α-quartz O2Si in P3_221, Be_{Si} by r2SCAN with HSE06 band edges + a polaron self-interaction correction (remark: an unsure finite-size correction; such peaks were too low in GaN) -> emission peak energy for radiative electron capture in charge state -1 1.97 eV
monoclinic ZrO2 in P21/c, interstitial Cr by r2SCAN with HSE06 band edges (remark: a lower state may be missing; an unsure finite-size correction; such peaks were too low in GaN) -> emission peak energy for radiative electron capture in charge state +3 1.48 eV
GaInO4Zn in R3m, Li_{Zn} by r2SCAN with HSE06 band edges + a polaron self-interaction correction (remark: such peaks were too low in GaN; this method missed its lab check on levels) -> emission peak energy for radiative electron capture in charge state 0 1.36 eV
cuprite (Cu2O), Zn_{Cu} by r2SCAN with HSE06 band edges (remark: such peaks were too low in GaN; this method missed its lab check on levels) -> peak emission energy E_em for hole capture at charge 0 (if radiative) 1.21 eV
γ-InSe in R3m, F_{Se}, on the 3a site with 3 In neighbours at a mean 2.65 Å by r2SCAN+rVV10 with HSE06 band edges (remark: such peaks were too low in GaN; this method missed its lab check on levels) -> peak emission energy E_em for hole capture at charge -1 (if radiative) 0.49 eV
wurtzite GaN, Ru_{Ga} by r2SCAN with HSE06 band edges + a polaron self-interaction correction (remark: such peaks were too low in GaN) -> peak emission energy E_em for hole capture at charge 0 (if radiative) 1.81 eV
beta-N4Si3, Y_{Si} by r2SCAN with HSE06 band edges (remark: such peaks were too low in GaN; this method missed its lab check on levels) -> emission peak energy for radiative electron capture in charge state 0 2.87 eV
B-O5Ta2, Mo_{i} by r2SCAN with HSE06 band edges (remark: a lower state may be missing; an unsure finite-size correction; such peaks were too low in GaN) -> emission peak energy for radiative electron capture in charge state +5 1.49 eV